{"formula": "CH3CC on Ru(0001) with 2.0 preadsorbed CN per nm²", "case": "simulation cell of 1.02 nm² in the surface plane", "xc": "optB88-vdW//rev-vdW-DF2", "remark": "the same calculation in rev-vdW-DF2 missed its lab check on clean surfaces", "formation energy referenced to gas-phase CH4 and H2 [eV]": 2.37, "coverage-induced change in adsorption energy from the clean surface (positive if weaker) [eV]": 0.03}
{"formula": "P* on Ir(111)", "xc": "optB88-vdW//rev-vdW-DF2", "remark": "the same calculation in rev-vdW-DF2 missed its lab check", "formation energy referenced to gas-phase PH3 and H2 [eV]": -2.27}